Q: What does r2SCAN molecular dynamics give for a struck S lattice atom in MoS<sub>2</sub> (2H polytype, bonded to 3 Mo, 150-atom cell at 0 K, at r2SCAN+rVV10's lattice, kicked about 3° off the line of one of its bonds, towards that neighbour, 3° from pointing at a bonded neighbour, 47° from the c axis, on a line that passes 0.1 Å from the Mo atom 2.4 Å ahead, one trajectory after a recoil of 24.8 eV)?
A: The number of Mo lattice sites left unoccupied is 0.00, the number of S lattice sites left unoccupied is 1, the residual misplaced atom count (interstitial, shifted or anti-site) is 1, the number of replacement atoms (excluding antisites) is 0.00 and the final PKA displacement is 5.6 Å.